According to r2SCAN on a learned potential's paths, Si vacancy (V(Si)) diffusion in tetragonal WSi₂ (I4/mmm, #139) (path: the easiest) has a migration barrier of 0.70 eV.